1. KNi₂Te₃ (R3̄m, #166): DFT (r2SCAN) volume 27.7 Å³/atom
2. Rb₂BeMnO₄ (C2, #5): DFT (PBE) volume 14.8 Å³/atom